Mg-doped zinc-blende ZnO (8.33% of cations replaced) (zero external stress, random alloy modelled by one Zn44Mg4O48 SQS) was studied in HSE06 on r²SCAN+rVV10 geometries (remark: this method missed its lab check), where its computed bandgap energy (counting any defect levels) equals 2.62 eV.
Pca2₁ ZrO2 with 3.12% Ca on cation sites, compensated by vacancies on 1.56% of O sites (ε = +2% (biaxial), (001) film, Zr31CaO63 SQS supercell, uniform P reversal, oxygen moving across the cation planes via a Pbcm structure) was studied in HSE06 on r²SCAN+rVV10 geometries, where its computed bandgap energy (at the transition state) equals 4.48 eV.
Within r2SCAN meta-GGA, monoclinic (P21/c) ZrO2 with Y on 3.12% of the cation sites, Ga on 3.12% of the cation sites and compensating vacancies on 1.56% of the O sites (stress-free, one quasi-random Zr30YGaO63 cell) (remark: not checked against measurements) is found to have a computed bandgap energy (counting any defect levels) of 4.17 eV.
Within HSE06 hybrid DFT, wurtzite-type AlN with yttrium on 25% of the cation sites, segregated to every second (0001) plane (Al36Y12N48 periodic cell, no epitaxial constraint, relaxed lattice) (remark: this method missed its lab check) is found to have a computed bandgap energy (counting any defect levels) of 3.80 eV.
wurtzite Al0.67Sc0.33N containing 2.08 at.% indium relative to total cations (zero pressure, single Al31Sc16InN48 SQS realization, uniform (no nucleation or domain walls) switching through the layered hexagonal structure) was studied in HSE06 on r²SCAN+rVV10 geometries, where its computed bandgap energy (at the transition state) equals 2.94 eV.
Within HSE06 hybrid DFT, polar orthorhombic (Pca21) Hf0.5Zr0.5O2 with Nb on 12.5% of the cation sites and N on 6.25% of the anion sites (zero external stress, random alloy modelled by one Hf14Zr14Nb4O60N4 SQS) (remark: not checked against measurements) is found to have a computed bandgap energy (counting any defect levels) of 4.00 eV.
Within HSE06 hybrid DFT, tetragonal (P42/nmc) ZrO2 with Ba on 6.25% of the cation sites and compensating vacancies on 3.12% of the O sites (stress-free, one quasi-random Zr30Ba2O62 cell) (remark: not checked against measurements; the tetragonal cell is distorted, and is tetragonal only on average) is found to have a computed bandgap energy (counting any defect levels) of 5.37 eV.
Within DD-PBE0 on r²SCAN+rVV10 geometries, the 4-formula-unit SrTiO3 perovskite supercell with 1 Hf substituted for Ti (coherently strained (001) film, biaxial ε∥ = -3%, P4 symmetry) (remark: not checked against measurements; for one orientation of the dopants) is found to have a computed bandgap energy of 3.86 eV.
RhF5 (rhodium pentafluoride) (P21/c) was studied in rev-vdW-DF2 (remark: open d shells are described poorly without a U; on a k-mesh that can miss the band edges), where its computed bandgap energy equals 0.09 eV.
polar orthorhombic (Pca21) ZrO2 with Ce on 18.8% of the cation sites (stress-free, one quasi-random Zr26Ce6O64 cell) was studied in r2SCAN meta-GGA (remark: not checked against measurements), where its computed bandgap energy (counting any defect levels) equals 2.21 eV.
Within DFT-LDA, Ga–Sc co-doped polar o-phase ZrO2 (Pca2_1) with Ga on 3.12% and Sc on 3.12% of cation sites, compensated by vacancies on 1.56% of O sites (zero external stress, random alloy modelled by one Zr30GaScO63 SQS) (remark: not checked against measurements) is found to have a computed bandgap energy (counting any defect levels) of 3.53 eV.
AlN (wurtzite, P6_3mc) ((0001) thin film under +1% biaxial strain) was studied in HSE06 on r²SCAN+rVV10 geometries (remark: this method missed its lab check), where its computed bandgap energy equals 5.41 eV.
Within HSE06 on r²SCAN+rVV10 geometries, Al–Ga co-doped polar o-phase Hf0.5Zr0.5O2 (Pca2_1) with Al on 6.25% and Ga on 6.25% of cation sites, compensated by vacancies on 3.12% of O sites (fully relaxed, one Hf14Zr14Al2Ga2O62 SQS, lowest unconstrained polarization switching pathway found for 32 f.u.) (remark: the polar phase is strongly distorted) is found to have a computed bandgap energy (at the transition state) of 5.16 eV.
Within r²SCAN+rVV10, Ti-doped polar orthorhombic HfO2 (Pca2₁) with Ti on 6.25% of cation sites (Hf30Ti2O64 SQS supercell, one configuration, matched to the polar phase's (111) plane at 0% biaxial strain, own lowest-energy orientation) (remark: not checked against measurements) is found to have a computed bandgap energy (counting any defect levels) of 3.38 eV.
the 180° domain wall on (010) in polar orthorhombic (Pca21) Hf0.75Zr0.25O2 (with the tetragonal pattern reversed and the polar layers in register, which is locally Pbca, cations ordered with one Zr in each 12-atom cell) was studied in HSE06 on r²SCAN+rVV10 geometries (remark: not checked against measurements), where its computed bandgap energy (of a single domain, on the supercell's k-mesh) equals 5.82 eV, its computed bandgap energy (with the walls, on the supercell's k-mesh) equals 5.77 eV, its valence band edge relative to the single-domain value equals -0.01 eV and its CBM relative to the single-domain CBM equals -0.05 eV.
Within HSE06 on r²SCAN+rVV10 geometries, (Sc, F) co-substituted perovskite SrTiO3 (1 Sc on Ti sites and 1 F on O sites per 4 formula units) (most stable of the configurations tested, unstressed, P1 space group) (remark: not checked against measurements) is found to have a computed bandgap energy of 3.49 eV.
wurtzite GaN containing 16.7 at.% gadolinium relative to total cations ((0001) film, εxx = εyy = -2%, single SQS cell (Ga40Gd8N48), lowest unconstrained switching pathway found, 48 f.u. switched) was studied in HSE06 on r²SCAN+rVV10 geometries (remark: 4f levels left out), where its computed bandgap energy (at the transition state) equals 2.88 eV.
Within r2SCAN meta-GGA, layered hexagonal Al0.75Sc0.25N doped with 8.33 cat% In, held flat (zero external stress, random alloy modelled by one Al32Sc12In4N48 SQS) (remark: the same calculation in HSE06 missed its lab check) is found to have a computed bandgap energy (counting any defect levels) of 2.36 eV.
tetragonal (P42/nmc) HfO2 with Si on 12.5% of the cation sites, with the dopants clustered on neighbouring sites (stress-free, Hf28Si4O64 cell) was studied in HSE06 on r²SCAN+rVV10 geometries (remark: not checked against measurements; the tetragonal cell is distorted, and is tetragonal only on average), where its computed bandgap energy (counting any defect levels) equals 5.79 eV.
Within HSE06 on r²SCAN+rVV10 geometries, Pca2₁ HfO2 with 3.12% Ca on cation sites, compensated by vacancies on 1.56% of O sites ((001) film, εxx = εyy = 0%, single SQS cell (Hf31CaO63), lowest unconstrained switching pathway found, 32 f.u. switched) is found to have a computed bandgap energy (at the transition state) of 5.29 eV.
Within HSE06 on r²SCAN+rVV10 geometries, Ca-doped tetragonal (P42/nmc) HfO2 with Ca on 6.25% of cation sites and compensating vacancies on 3.12% of O sites (Hf30Ca2O62 SQS supercell, one configuration, matched to the polar phase's (001) plane at -2% biaxial strain, own lowest-energy orientation) (remark: not checked against measurements; the tetragonal cell is distorted, and is tetragonal only on average) is found to have a computed bandgap energy (counting any defect levels) of 5.73 eV.
(Ca, Hf) co-doped layered hexagonal GaN with 8.33% Ca and 8.33% Hf on the cation sites, layers held flat (zero external stress, random alloy modelled by one Ga40Ca4Hf4N48 SQS) was studied in HSE06 on r²SCAN+rVV10 geometries (remark: this method missed its lab check), where its computed bandgap energy (counting any defect levels) equals 2.40 eV.
Within HSE06 on r²SCAN+rVV10 geometries, an antiparallel bilayer of GaSe in AbbA CbbC stacking (site order: bottom to top, uppercase = anion) (remark: not checked against measurements) is found to have a computed bandgap energy of 2.45 eV.
ZrO2:Si (polar orthorhombic, Pca2_1) with Si on 3.12% of cation sites and 1.56% of O sites vacant, the vacancies uncompensated (zero external stress, random alloy modelled by one Zr31SiO63 SQS) was studied in GGA-PBEsol (remark: not checked against measurements), where its computed bandgap energy (counting any defect levels) equals 0.97 eV.